Calculated properties

Formula; Symmetry; Method; Reflectance at 450 nm [%]; Reflectance at 550 nm [%]; Reflectance at 633 nm [%]; Reflectance at 650 nm [%]
La-Al compound LaAl3; P63/mmc; r²SCAN; 63; 63; 66; 67